DFT results

* iron monoaluminide in Pm-3m, +1% axial strain in the [110] direction: MEAM (force field) energy relative to the unstrained cell 0.489 meV/atom, uniaxial stress, positive in tension 1.273 GPa
* Ni3CuAl6 in P3m1, +0.75% shear deformation between [1-100] and [0001]: EAM (force field) energy relative to the unstrained cell 0.051 meV/atom, shear stress 0.141 GPa
* bismuth oxyselenide in I4/mmm, +1.5% shear deformation between [001] and [100]: r²SCAN energy relative to the unstrained cell 0.114 meV/atom, shear stress 0.131 GPa
* EuRh2 in Fd-3m, -1.2% biaxial strain in the (001) plane: MACE-MPA-0 (machine-learned potential) energy relative to the unstrained cell 2.716 meV/atom, mean in-plane stress, positive in tension -1.978 GPa
* Ca2TeF2 in P-3m1, -1.5% isotropic strain within the (11-20) plane: vdW-DF2 energy relative to the unstrained cell 3.154 meV/atom, mean in-plane stress, positive in tension -1.417 GPa
* ordered SnSe0.25S0.75 in Pm, -3.6% (010) biaxial strain, out-of-plane dimension fixed: PBEsol energy relative to the unstrained cell 20.12 meV/atom, mean in-plane stress, positive in tension -4.179 GPa
* NbMnFe in Imma, -1% axial strain in the [100] direction: PET-OMat-S (machine-learned potential) energy relative to the unstrained cell 0.551 meV/atom, uniaxial stress, positive in tension -1.411 GPa
* pyrite-type plumbic oxide, -0.5% isotropic strain within the (001) plane: PBEsol energy relative to the unstrained cell 0.482 meV/atom, mean in-plane stress, positive in tension -1.033 GPa